Crystal; Space group; Method; Result; expt.
CsPS3; C2221; r2SCAN+rVV10; computed band gap 3.02 eV; -
B2 Eu1 S4; I422; r2SCAN+rVV10; formation energy -1.09 eV/atom; -
AgCuS; Pnma; DFT (PBE); "density 6.05 g/cm³; energy above competing phases 23 meV/atom; cohesive energy 3.15 eV/atom"; AgCuS (stromeyerite, Cmcm): density 6.194 g/cm³ (X-ray density)
Mn3FeTe4; I-42m; r2SCAN+rVV10; computed band gap 0.52 eV; -
Ca2 Fe1 Mn1 Sn2; P4/nmm; r2SCAN meta-GGA; volume 24.5 Å³/atom; -
Pb2Fe2O5; I4/mmm; r2SCAN meta-GGA; magnetisation μ0M in r2SCAN 0.00 T; -
Se5 Sn1 Tl2; I4/mcm; HSE06 hybrid DFT; computed least direct gap 1.04 eV; -
Cu1 Mn1 O2; C2/m; DFT (PBE); formation energy -1.20 eV/atom; -